Formula  System  Method  E_vac − EF [eV]
NbWO4  thin film exposing the (100) face, ~10 Å slab cut parallel to the {110} planes of the tetragonal parent structure  PBEsol+D3(BJ)-ATM+SOC  4.59